Relaxed structures from a DFT study of Ca on La's site next to N on O's site in LaAlO3 (R-3c)

They can include metastable forms and reference structures, such as a clean host or a free molecule. Learned potentials proposed many of the starting structures, and made any amorphous part.

A periodic cell (Al32CaLa31NO95, charge +4), relaxed in HSE06:
160
Lattice="0 0 -13.0697 0 -12.3752 4.3566 -10.7172 6.1876 4.3566" pbc="T T T"
O -1.267 -0.787 -11.879
Al -2.556 -1.622 -10.839
O -2.898 0.008 -9.957
O -0.195 -4.649 -9.785
La -5.389 0.022 -9.701
O -1.405 -2.263 -9.608
Al -8.027 1.542 -8.71
Al -2.682 1.542 -8.724
Al -10.714 6.177 -8.708
O -3.922 -3.854 -7.756
O -1.285 0.667 -7.798
O -1.26 -8.567 -7.742
O -2.519 -6.168 -7.659
O -6.631 0.732 -7.725
La -2.596 -10.795 -7.615
La -0.024 -6.174 -7.625
O -5.228 -1.552 -7.626
La -2.684 -1.552 -7.628
La -10.64 3.041 -7.601
O -7.895 3.105 -7.623
O -3.957 -8.427 -7.493
O -6.624 -3.86 -7.53
O -9.325 0.837 -7.492
O -3.934 0.751 -7.51
O -1.278 -3.783 -7.43
Al -5.359 -9.267 -6.511
Al -8.035 -4.647 -6.529
Al -2.69 -4.647 -6.52
Al -5.366 -0.012 -6.541
O -1.417 -10.083 -5.553
O -4.111 -5.474 -5.609
O -1.376 -0.847 -5.607
O -9.447 3.814 -5.563
O -0.096 -7.732 -5.461
La -5.394 -3.137 -5.523
O -6.779 -0.771 -5.542
La -8.065 1.566 -5.459
O -5.48 1.554 -5.464
La -8.043 -7.728 -5.437
O -5.535 -7.728 -5.446
La -2.683 -7.741 -5.448
La -10.691 -3.089 -5.447
O -8.14 -3.07 -5.448
O -4.091 -9.979 -5.279
O -6.776 -5.355 -5.298
O -1.438 -5.402 -5.325
O -2.908 -3.102 -5.276
O -4.122 -0.819 -5.25
O -9.457 -0.722 -5.299
Al -5.348 -6.187 -4.366
Al -0.017 -6.19 -4.356
Al -8.032 -1.537 -4.357
Al -2.551 -1.468 -4.436
Al -10.715 3.092 -4.325
O -9.283 -6.967 -3.358
O -3.94 -7.027 -3.401
O -6.406 -2.311 -3.387
La -5.465 0.119 -3.438
O -9.321 2.239 -3.404
La -5.363 -9.261 -3.272
La -0.015 -9.297 -3.252
La -8.095 -4.687 -3.288
O -5.111 -4.59 -3.296
O -1.402 -2.37 -3.277
O -2.591 -0.022 -3.307
O -3.978 2.243 -3.336
O -2.52 -9.318 -3.22
O -10.604 -4.657 -3.249
La -2.603 -4.727 -3.244
O -7.896 -0.031 -3.212
O -6.64 2.347 -3.162
O -10.509 4.632 -3.249
O -6.6 -6.885 -3.126
O -1.268 -6.932 -3.147
O -9.24 -2.333 -3.146
Al -8.026 -7.721 -2.17
Al -2.677 -7.742 -2.172
Al -10.716 -3.105 -2.172
Al -2.62 1.511 -2.221
Al -8.079 1.569 -2.172
Al -5.443 -3.245 -2.145
O -5.331 -1.363 -1.291
O -4.087 -8.545 -1.181
O -6.768 -3.836 -1.155
O -4.221 0.542 -1.218
O -9.486 0.755 -1.203
La -2.682 -10.785 -1.103
O -0.205 -10.818 -1.111
La -5.353 -6.264 -1.066
La -10.68 -6.189 -1.08
O -8.17 -6.166 -1.083
O -2.859 -6.163 -1.106
O -1.305 -3.981 -1.144
O -3.996 -3.636 -1.117
La -8.192 -1.533 -1.07
La -10.697 3.089 -1.09
O -8.221 3.151 -1.145
O -6.762 -8.454 -0.967
O -9.45 -3.82 -0.964
Ca -2.153 -1.852 -0.961
O -1.429 0.766 -0.985
O -1.421 -8.438 -0.939
N -4.099 -0.818 -0.949
O -6.863 0.906 -0.9
Al -5.362 -9.271 0.005
Al -0.002 -9.289 0.001
Al -8.053 -4.632 0.021
Al -2.659 -4.637 0
Al -5.655 0.23 0.164
O -4.085 -0.847 0.459
O -6.638 -5.452 0.977
O -1.305 -5.521 1
O -9.311 -0.8 0.979
O -6.653 3.79 0.963
La -8.053 -7.72 1.09
O -5.219 -7.731 1.095
La -2.675 -7.741 1.095
O -3.998 -5.321 1.136
La -5.382 -3.172 1.138
O -7.893 -3.086 1.098
O -2.491 -3.116 1.124
O -10.613 1.554 1.078
O -5.138 1.57 1.146
O -9.353 3.882 1.15
O -1.269 -10.012 1.213
O -9.32 -5.353 1.209
O -6.633 -0.753 1.229
La -8.157 1.618 1.161
Al -10.705 -6.183 2.168
Al -5.364 -6.171 2.168
Al -0.013 -6.213 2.195
Al -8.054 -1.558 2.199
Al -10.688 3.068 2.184
O -4.118 -2.284 3.04
O -1.417 -7.078 3.143
O -6.75 -6.991 3.173
O -5.471 -4.618 3.242
O -9.458 -2.383 3.151
O -6.756 2.258 3.159
O -2.912 -9.389 3.31
La -5.405 -9.156 3.254
O -4.075 -6.918 3.349
La -2.68 -4.687 3.265
La -8.05 -4.638 3.28
La -10.712 -0.032 3.303
O -8.187 -0.022 3.295
O -9.396 2.334 3.347
O -10.679 4.623 3.271
O -9.444 -6.852 3.413
O -6.774 -2.287 3.391
Al -5.363 -3.088 4.338
Al -2.684 -7.752 4.361
Al -8.058 -7.719 4.355
O -9.312 -3.94 5.327
La -5.368 -6.2 5.45
La -8.05 -1.554 5.446
La -10.691 -6.177 5.483
O -7.902 -6.22 5.495
O -10.536 -1.563 5.46
O -9.451 -5.407 7.542

A periodic cell (Al32CaLa31NO95, charge +3, net moment 1 μB), relaxed in HSE06:
160
Lattice="0 0 -13.0697 0 -12.3752 4.3566 -10.7172 6.1876 4.3566" pbc="T T T"
O -1.283 -0.707 -11.882
La -2.664 -4.634 -9.801
O -1.373 -2.428 -9.831
O -4.046 2.21 -9.843
O -2.705 -0.094 -9.7
La -5.354 0.008 -9.735
O -0.062 -4.763 -9.621
Al -2.686 -7.746 -8.702
Al -0.012 -3.089 -8.693
O -2.597 -6.063 -7.787
O -7.978 3.207 -7.781
O -5.334 -1.457 -7.747
La -2.669 -1.544 -7.658
La -2.621 -10.826 -7.566
O -1.323 -8.425 -7.591
La -5.353 -6.19 -7.616
La -0.017 -6.19 -7.613
O -3.992 -3.751 -7.572
O -6.662 0.866 -7.61
La -10.691 3.068 -7.593
O -3.991 -8.354 -7.489
O -6.676 -3.77 -7.536
O -1.344 -3.688 -7.459
O -3.981 0.834 -7.535
O -9.352 0.915 -7.498
Al -5.356 -0.001 -6.56
Al -5.346 -9.269 -6.532
Al -0.009 -9.284 -6.536
Al -2.683 -4.633 -6.514
O -4.02 -5.573 -5.574
O -1.354 -0.922 -5.602
O -9.389 3.719 -5.556
O -1.358 -10.145 -5.534
O -6.72 -5.519 -5.502
O -1.324 -5.477 -5.493
La -5.385 -3.098 -5.528
O -9.4 -0.875 -5.487
O -6.723 -0.842 -5.531
La -8.078 1.58 -5.48
O -6.695 3.804 -5.502
La -8.023 -7.727 -5.447
La -2.68 -7.726 -5.438
La -10.677 -3.069 -5.438
O -4.074 -0.886 -5.409
O -5.386 1.509 -5.391
O -5.399 -7.853 -5.269
O -0.004 -7.82 -5.32
O -8.051 -3.188 -5.303
O -2.826 -3.185 -5.149
Al -2.676 -10.827 -4.363
Al -5.35 -6.192 -4.362
Al -8.043 -1.555 -4.355
Al -2.594 -1.467 -4.374
Al -10.704 -6.185 -4.349
O -5.262 -4.498 -3.499
La -5.521 0.14 -3.485
O -2.597 0.171 -3.473
O -2.678 -9.189 -3.395
O -10.702 -4.543 -3.413
O -8.017 0.101 -3.397
O -10.654 4.765 -3.441
La -5.352 -9.281 -3.258
La -8.088 -4.674 -3.29
La -8.063 4.645 -3.266
O -1.315 -11.498 -3.227
O -4.011 -6.865 -3.187
O -9.342 -6.84 -3.205
O -1.336 -6.849 -3.192
La -2.635 -4.692 -3.224
O -9.36 -2.219 -3.174
O -6.655 -2.225 -3.194
O -1.326 -2.19 -3.201
O -9.387 2.413 -3.189
O -6.718 2.418 -3.226
O -6.678 -6.793 -3.148
O -4.079 2.276 -3.111
O -4.082 -2.018 -2.789
Al -8.027 -7.719 -2.178
Al -2.667 -7.738 -2.171
Al -5.464 -3.301 -2.198
Al -8.039 1.56 -2.185
N -4.28 -1.183 -1.754
O -1.329 -8.611 -1.163
O -6.755 -4.004 -1.199
O -1.347 -3.957 -1.165
O -6.461 0.654 -1.205
La -2.648 -10.802 -1.148
O -3.995 -8.619 -1.113
La -10.708 -6.19 -1.09
La -5.356 -6.246 -1.064
O -4.104 -4.054 -1.149
O -9.405 -3.962 -1.138
La -8.134 -1.57 -1.109
O -9.304 0.642 -1.142
O -1.452 0.632 -1.131
La -10.71 3.098 -1.084
O -9.396 5.287 -1.139
O -5.272 -1.673 -1.009
O -0.051 -10.96 -0.912
O -8.096 -6.303 -0.913
O -2.667 -6.289 -0.941
Ca -2.206 -1.653 -0.87
O -8.016 2.965 -0.94
Al -5.364 -9.263 -0.001
Al -8.049 -4.647 0.011
Al -2.684 -4.629 -0.001
Al -10.71 0 0.009
Al -5.475 0.051 0.2
O -7.991 -2.982 0.915
O -5.252 1.694 0.873
O -5.318 -7.667 0.984
O -2.685 -3.015 0.973
O -3.98 -0.588 0.998
O -10.688 1.649 0.953
La -2.668 -7.686 1.082
O -6.662 -5.318 1.134
La -10.714 -3.099 1.091
La -8.111 1.58 1.13
La -10.683 6.159 1.103
O -1.3 -9.845 1.196
O -9.352 -5.279 1.22
O -3.992 -5.337 1.193
O -1.324 -5.322 1.156
La -5.323 -3.195 1.17
O -9.377 -0.686 1.155
O -6.712 -0.678 1.189
O -9.347 3.947 1.175
Al -2.535 -10.776 2.07
Al -2.676 -1.547 2.147
Al -10.707 -6.188 2.175
Al -5.353 -6.196 2.191
Al -0.003 -6.198 2.182
Al -8.049 -1.568 2.184
Al -10.708 3.095 2.181
O -1.365 -7.147 3.143
O -4.064 -2.377 3.143
O -6.709 2.176 3.122
O -6.718 -7.054 3.176
O -4.031 -7.066 3.234
O -9.381 -2.474 3.154
O -6.713 -2.431 3.214
O -9.386 2.199 3.212
La -5.393 -9.194 3.254
La -8.041 -4.642 3.277
La -10.713 0 3.271
O -2.824 -9.518 3.44
O -5.358 -4.723 3.388
O -8.077 -0.124 3.425
O -10.637 4.536 3.422
Al -10.696 -3.086 4.346
Al -8.027 1.543 4.346
Al -8.032 -7.734 4.361
Al -5.361 -3.091 4.352
O -8.035 -6.089 5.306
O -10.646 -1.416 5.271
La -8.056 -1.549 5.44
O -6.669 -8.393 5.5
O -9.353 -3.755 5.498
Al -8.041 -4.641 6.528
O -9.42 -5.491 7.531

A periodic cell (Al32CaLa31NO95, charge +2), relaxed in HSE06:
160
Lattice="0 0 -13.0697 0 -12.3752 4.3566 -10.7172 6.1876 4.3566" pbc="T T T"
La -2.675 1.539 -11.964
Al -2.674 -1.536 -10.887
Al -5.347 3.065 -10.87
O -0.148 -4.58 -9.875
O -2.837 0.058 -9.879
La -0.006 -9.247 -9.797
La -5.348 -0.003 -9.79
O -1.255 -7.041 -9.736
O -3.915 -2.393 -9.74
O -1.227 -2.106 -9.746
O -6.561 2.205 -9.694
La -8.026 4.617 -9.707
Al -8.034 1.547 -8.702
Al -2.695 1.555 -8.722
O -1.426 -3.763 -7.665
O -4.148 0.886 -7.698
O -1.45 -8.672 -7.611
O -2.579 -6.219 -7.571
La -0.005 -6.204 -7.63
La -5.252 -6.135 -7.583
O -4.098 -4.001 -7.617
O -5.225 -1.571 -7.574
La -2.737 -1.574 -7.648
O -6.826 0.601 -7.585
O -1.497 0.581 -7.646
O -7.914 3.073 -7.571
La -5.352 3.084 -7.617
O -9.465 5.252 -7.629
Al -8.034 -4.556 -6.551
Al 0 -9.283 -6.532
Al -2.676 -4.634 -6.532
Al -5.355 0.008 -6.533
O -5.511 -7.696 -5.519
O -0.128 -7.71 -5.481
O -9.24 -5.57 -5.471
O -6.618 -5.274 -5.508
La -0.08 -3.164 -5.464
O -8.182 -3.047 -5.476
O -2.778 -3.042 -5.503
O -3.86 -0.591 -5.473
O -5.471 1.593 -5.493
O -1.23 -10.165 -5.39
O -3.898 -9.852 -5.443
La -2.662 -7.731 -5.431
O -3.934 -5.497 -5.403
O -1.265 -5.279 -5.448
La -5.358 -3.08 -5.443
O -6.571 -0.875 -5.372
O -9.279 -0.59 -5.441
La -8.034 1.544 -5.441
O -9.273 3.789 -5.371
O -1.084 -0.872 -5.332
Al -5.363 -6.192 -4.367
Al -0.006 -6.195 -4.355
Al -8.035 -1.541 -4.346
Al -2.666 -1.546 -4.346
Al -10.703 3.095 -4.343
Al -5.369 3.1 -4.337
O -4.115 -7.134 -3.279
O -6.8 -6.861 -3.324
O -1.429 -6.883 -3.314
La -2.693 -4.653 -3.253
La -8.033 -4.636 -3.264
O -6.809 -2.5 -3.262
O -9.484 -2.212 -3.309
O -4.141 -2.215 -3.346
La -5.365 -0.01 -3.269
O -9.484 2.111 -3.292
O -4.118 2.164 -3.256
O -6.806 2.404 -3.326
O -2.548 -9.33 -3.194
O -10.558 -4.672 -3.247
O -5.24 -4.68 -3.228
O -1.481 -2.51 -3.239
O -7.89 -0.048 -3.203
O -2.548 -0.037 -3.209
O -10.476 4.612 -3.082
Al -0.125 -12.3 -2.275
Al -8.037 -7.727 -2.171
Al -2.68 -7.735 -2.174
Al -5.363 -3.085 -2.185
Al -0.023 -3.097 -2.174
Al -8.05 1.535 -2.19
O -2.802 -6.142 -1.157
O -5.498 -1.491 -1.159
O -8.24 3.17 -1.218
La -2.704 -10.785 -1.074
O -0.101 -10.843 -1.133
O -1.254 -8.367 -1.08
O -6.605 -8.324 -1.07
La -10.703 -6.165 -1.129
La -5.349 -6.162 -1.102
La -0.018 -6.203 -1.07
O -8.171 -6.148 -1.137
O -9.289 -3.726 -1.08
O -3.913 -3.688 -1.097
La -8.038 -1.569 -1.102
La -2.68 -1.546 -1.081
O -0.144 -1.514 -1.137
O -6.612 0.975 -1.061
La -5.289 3.029 -1.093
O -3.934 -8.568 -0.998
O -6.596 -3.959 -1.036
O -1.226 -3.968 -1.013
O -9.287 0.679 -1.038
O -3.926 0.709 -1.034
Al -8.035 -4.644 0.029
Al -2.669 -4.638 0
Al -5.349 -0.004 0.005
Al -8.061 4.248 0.144
O -1.438 -9.973 1.03
La -7.998 -7.722 1.002
O -4.106 -5.323 1.012
O -6.786 -0.69 1.038
O -1.423 -0.668 1.048
O -9.574 4.015 0.981
La -0.06 -12.304 1.147
La -2.682 -7.731 1.093
O -6.776 -5.583 1.075
O -1.448 -5.597 1.09
O -9.471 -5.363 1.089
La -10.7 -3.071 1.095
O -7.923 -3.097 1.109
La -5.361 -3.083 1.08
La -0.008 -3.102 1.092
O -4.101 -0.969 1.06
O -9.459 -0.909 1.087
La -8.064 1.38 1.136
O -10.597 1.511 1.14
O -6.827 3.545 1.13
O -5.293 -7.78 1.236
O -2.525 -3.137 1.169
O -5.187 1.474 1.177
Al -2.677 -10.823 2.179
Al -0.007 -6.177 2.178
Al -5.345 -6.104 2.156
Al -8.042 -1.537 2.176
O -2.803 -9.231 3.206
O -5.46 -4.568 3.198
Ca -7.954 -4.229 3.163
O -8.16 0.046 3.215
O -9.253 2.507 3.235
O -1.228 -11.432 3.255
O -3.974 -6.785 3.284
La -2.676 -4.627 3.259
O -9.316 -2.351 3.311
O -6.615 -2.144 3.262
O -6.669 -6.97 3.445
N -7.956 -6.401 3.877
Al -5.374 -3.09 4.349
Al -10.708 6.183 4.344
Al -2.693 -7.732 4.362
Al -10.697 -3.105 4.355
O -7.827 -6.259 5.342
O -4.152 -8.418 5.372
O -6.791 -3.735 5.408
La -8.048 -1.534 5.448
O -9.493 0.879 5.375
O -9.476 -4.022 5.464
O -10.598 -1.585 5.515

A periodic cell (Al32CaLa31NO95, charge +4), relaxed in DD-r2SCAN (22.6% exact exchange):
160
Lattice="0 0 -13.0462 0 -12.3347 4.3487 -10.6821 6.1673 4.3487" pbc="T T T"
O -1.272 -0.792 -11.892
Al -2.554 -1.611 -10.843
O -2.852 0.009 -9.94
O -0.149 -4.629 -9.778
La -5.376 0.026 -9.689
O -1.387 -2.27 -9.638
Al -0.001 -3.083 -8.676
Al -8.003 1.54 -8.7
Al -2.674 1.539 -8.716
O -1.3 0.682 -7.759
O -1.271 -8.524 -7.707
O -3.932 -3.834 -7.72
O -6.624 0.742 -7.693
La -2.596 -10.758 -7.604
O -2.555 -6.152 -7.644
La -0.025 -6.156 -7.619
O -6.621 -3.852 -7.551
O -5.247 -1.546 -7.619
La -2.672 -1.544 -7.629
La -10.611 3.04 -7.593
O -7.911 3.091 -7.609
O -3.962 -8.421 -7.526
O -1.296 -3.784 -7.462
O -3.94 0.742 -7.53
O -9.311 0.813 -7.521
Al -5.342 -9.234 -6.507
Al -2.683 -4.63 -6.516
Al -5.35 -0.011 -6.531
O -4.075 -5.44 -5.568
O -1.362 -0.81 -5.563
O -1.392 -10.042 -5.523
O -0.067 -7.705 -5.459
La -5.38 -3.121 -5.527
O -6.744 -0.76 -5.516
O -5.425 1.55 -5.458
La -8.04 1.56 -5.454
O -9.398 3.824 -5.523
La -8.007 -7.702 -5.432
O -5.466 -7.698 -5.448
La -2.678 -7.714 -5.446
O -1.41 -5.383 -5.352
La -10.664 -3.082 -5.445
O -8.073 -3.062 -5.436
O -4.058 -9.959 -5.313
O -6.734 -5.352 -5.334
O -2.867 -3.085 -5.281
O -4.098 -0.823 -5.272
O -9.411 -0.733 -5.33
Al -5.33 -6.165 -4.366
Al -0.015 -6.168 -4.356
Al -8.006 -1.525 -4.359
Al -2.546 -1.463 -4.43
O -3.95 -6.991 -3.366
La -5.433 0.119 -3.418
O -9.31 2.25 -3.371
La -0.013 -9.262 -3.255
La -5.344 -9.234 -3.273
O -9.273 -6.935 -3.332
La -8.063 -4.669 -3.292
La -2.599 -4.71 -3.252
O -10.601 -4.637 -3.255
O -5.144 -4.576 -3.292
O -1.397 -2.356 -3.268
O -6.382 -2.277 -3.347
O -2.649 -0.051 -3.277
O -3.985 2.244 -3.301
O -2.554 -9.285 -3.224
O -6.602 -6.879 -3.168
O -1.286 -6.919 -3.183
O -9.222 -2.328 -3.173
O -7.904 -0.025 -3.221
O -6.639 2.333 -3.197
O -10.53 4.616 -3.247
Al -8.001 -7.695 -2.174
Al -2.67 -7.714 -2.175
Al -10.678 -3.093 -2.177
Al -2.615 1.499 -2.221
Al -8.051 1.565 -2.178
Al -5.419 -3.229 -2.142
O -4.053 -8.506 -1.151
O -3.953 -3.615 -1.167
O -5.287 -1.341 -1.24
O -4.18 0.564 -1.168
O -9.433 0.763 -1.178
La -2.669 -10.751 -1.111
O -0.151 -10.777 -1.122
La -10.647 -6.164 -1.086
La -5.338 -6.242 -1.074
O -8.096 -6.139 -1.095
O -2.81 -6.138 -1.113
O -1.28 -3.954 -1.125
O -6.716 -3.806 -1.121
La -8.157 -1.526 -1.076
La -10.662 3.077 -1.102
O -8.154 3.138 -1.145
O -6.719 -8.434 -1.005
O -1.398 -8.423 -0.979
O -9.397 -3.817 -1.004
Ca -2.132 -1.835 -1.003
O -1.407 0.751 -1.018
N -4.059 -0.794 -0.889
O -6.817 0.892 -0.947
Al -0.003 -9.257 -0.007
Al -5.346 -9.24 -0.001
Al -8.025 -4.616 0.013
Al -2.648 -4.613 -0.012
Al -5.646 0.221 0.149
O -4.065 -0.815 0.521
O -1.319 -5.482 1.02
O -6.638 -5.421 1.003
O -9.301 -0.792 0.997
O -6.649 3.797 0.987
La -8.03 -7.694 1.08
O -5.241 -7.705 1.087
La -2.665 -7.712 1.085
O -4.006 -5.312 1.088
La -5.363 -3.152 1.134
O -7.914 -3.079 1.094
O -2.529 -3.099 1.105
O -10.603 1.543 1.073
La -8.123 1.612 1.146
O -5.183 1.564 1.141
O -9.337 3.86 1.113
O -1.288 -10.012 1.161
O -9.308 -5.356 1.159
O -6.638 -0.764 1.184
Al -10.672 -6.161 2.155
Al -0.015 -6.189 2.182
Al -5.347 -6.15 2.156
Al -8.03 -1.551 2.187
Al -10.647 3.056 2.169
O -4.09 -2.264 3.059
La -5.385 -9.129 3.243
O -6.709 -6.955 3.191
O -1.396 -7.03 3.165
O -5.415 -4.603 3.23
O -9.408 -2.353 3.176
O -6.717 2.276 3.185
O -2.852 -9.352 3.29
O -4.042 -6.903 3.303
La -2.668 -4.664 3.251
La -8.027 -4.622 3.264
O -6.734 -2.289 3.345
La -10.678 -0.026 3.287
O -8.117 -0.014 3.274
O -9.349 2.322 3.309
O -10.618 4.61 3.252
O -9.395 -6.848 3.363
Al -8.03 -7.693 4.339
Al -2.675 -7.724 4.344
Al -5.347 -3.075 4.323
Al -10.679 6.158 4.347
O -9.3 -3.907 5.345
La -5.348 -6.174 5.432
O -10.557 -1.562 5.447
La -8.032 -1.546 5.428
La -10.648 -6.16 5.461
O -7.921 -6.192 5.471
Al -8.01 -4.63 6.522
O -9.402 -5.38 7.549

A periodic cell (Al32CaLa31NO95, charge +3, net moment 1 μB), relaxed in DD-r2SCAN (22.6% exact exchange):
160
Lattice="0 0 -13.0462 0 -12.3347 4.3487 -10.6821 6.1673 4.3487" pbc="T T T"
O -1.277 -0.725 -11.871
La -2.663 -4.621 -9.782
O -1.373 -2.389 -9.793
O -4.033 2.238 -9.807
O -2.708 -0.066 -9.718
La -5.34 0.008 -9.72
O -0.068 -4.719 -9.643
Al -0.017 -3.076 -8.679
O -2.595 -6.066 -7.738
O -5.319 -1.471 -7.708
O -7.956 3.174 -7.734
La -2.614 -10.786 -7.555
O -1.323 -8.421 -7.597
La -5.341 -6.166 -7.604
La -0.019 -6.164 -7.605
O -3.982 -3.76 -7.581
La -2.664 -1.535 -7.643
O -6.647 0.839 -7.614
La -10.659 3.062 -7.584
O -3.985 -8.352 -7.499
O -6.655 -3.779 -7.538
O -1.343 -3.701 -7.464
O -3.977 0.817 -7.541
O -9.327 0.886 -7.509
Al -5.344 0.002 -6.553
Al -0.012 -9.251 -6.526
Al -5.331 -9.236 -6.522
Al -2.679 -4.616 -6.503
O -1.35 -0.896 -5.572
O -1.356 -10.087 -5.51
O -6.706 -5.466 -5.469
O -4.015 -5.524 -5.549
O -1.324 -5.431 -5.464
La -5.375 -3.091 -5.515
O -9.376 -0.84 -5.457
O -6.708 -0.815 -5.513
La -8.059 1.576 -5.473
O -9.363 3.738 -5.531
O -6.68 3.817 -5.475
La -8.004 -7.702 -5.437
La -2.676 -7.699 -5.429
La -10.649 -3.058 -5.429
O -4.062 -0.857 -5.396
O -5.372 1.523 -5.406
La -10.677 6.163 -5.434
O -5.388 -7.796 -5.302
O -0.012 -7.766 -5.347
O -8.036 -3.149 -5.333
O -2.823 -3.152 -5.171
Al -2.671 -10.788 -4.356
Al -5.336 -6.168 -4.356
Al -8.022 -1.547 -4.35
Al -2.593 -1.46 -4.364
Al -10.675 -6.165 -4.343
O -5.244 -4.505 -3.455
La -5.504 0.146 -3.488
O -2.663 -9.18 -3.357
O -10.67 -4.55 -3.376
O -7.993 0.077 -3.357
O -2.592 0.157 -3.446
O -10.622 4.725 -3.399
La -0.002 -9.253 -3.26
La -5.34 -9.241 -3.262
La -8.064 -4.655 -3.287
La -8.037 4.637 -3.266
O -1.319 -11.49 -3.243
O -3.999 -6.869 -3.207
O -9.311 -6.842 -3.225
O -6.655 -6.797 -3.162
O -1.332 -6.847 -3.201
La -2.625 -4.666 -3.221
O -9.331 -2.236 -3.186
O -6.634 -2.242 -3.216
O -1.334 -2.209 -3.207
O -9.361 2.377 -3.208
O -6.701 2.395 -3.238
O -4.065 2.26 -3.126
O -4.069 -2.017 -2.808
Al -8.003 -7.691 -2.177
Al -2.662 -7.709 -2.169
Al -5.447 -3.28 -2.191
Al -8.017 1.557 -2.186
N -4.261 -1.178 -1.774
O -6.734 -3.954 -1.178
O -6.436 0.68 -1.191
La -2.647 -10.767 -1.145
O -3.99 -8.567 -1.102
O -1.333 -8.55 -1.137
La -5.339 -6.219 -1.064
O -4.09 -3.998 -1.126
O -9.377 -3.918 -1.119
O -1.341 -3.925 -1.145
La -8.111 -1.565 -1.104
O -1.461 0.648 -1.111
O -9.277 0.668 -1.124
La -10.677 3.089 -1.082
O -9.365 5.305 -1.119
O -0.057 -10.894 -0.952
O -8.07 -6.252 -0.952
O -2.672 -6.243 -0.974
O -5.27 -1.646 -1.043
O -7.999 2.982 -0.976
Ca -2.215 -1.653 -0.857
Al -5.352 -9.227 -0.004
Al -8.027 -4.63 0.009
Al -2.678 -4.612 -0.002
Al -10.678 0.003 0.008
Al -5.454 0.041 0.192
O -5.237 1.658 0.908
O -5.306 -7.657 1.007
O -7.971 -3 0.954
O -2.666 -3.026 1.003
O -3.961 -0.618 0.959
O -10.654 1.623 0.983
La -2.662 -7.66 1.076
O -6.646 -5.326 1.112
O -1.324 -5.333 1.132
O -9.346 -0.709 1.127
La -8.081 1.579 1.124
La -10.655 6.144 1.096
O -1.295 -9.842 1.178
O -9.328 -5.288 1.193
O -3.984 -5.336 1.172
La -5.312 -3.173 1.155
O -6.688 -0.709 1.158
O -9.327 3.917 1.151
Al -2.534 -10.744 2.063
Al -2.669 -1.539 2.143
Al -10.676 -6.167 2.169
Al -5.339 -6.171 2.183
Al -0.008 -6.176 2.176
Al -8.026 -1.561 2.177
Al -10.679 3.089 2.178
O -4.056 -2.343 3.145
O -6.686 2.198 3.138
O -1.367 -7.097 3.154
O -6.697 -7.007 3.187
O -4.021 -7.015 3.242
O -9.358 -2.431 3.165
O -6.698 -2.391 3.228
O -9.353 2.226 3.22
La -5.38 -9.162 3.253
O -5.349 -4.683 3.349
La -8.021 -4.626 3.269
La -10.68 -0.001 3.268
O -2.819 -9.466 3.403
O -8.051 -0.092 3.374
O -10.613 4.547 3.381
Al -10.666 -3.074 4.337
Al -5.348 -3.077 4.34
Al -8.004 1.541 4.336
Al -8.011 -7.706 4.352
Al -2.682 -7.719 4.359
O -8.004 -6.093 5.333
O -10.614 -1.437 5.299
La -8.032 -1.54 5.424
O -6.655 -8.399 5.468
O -9.324 -3.772 5.461
Al -8.021 -4.624 6.514
O -9.399 -5.446 7.529
